{"compound": "NbW", "space_group": "Cmmm", "system": "(010) surface, 6.8 Å film", "method": "r²SCAN+SOC", "remark": "doubtful", "DOS near E_F (about ±0.2 eV) [states/eV per atom]": 0.910}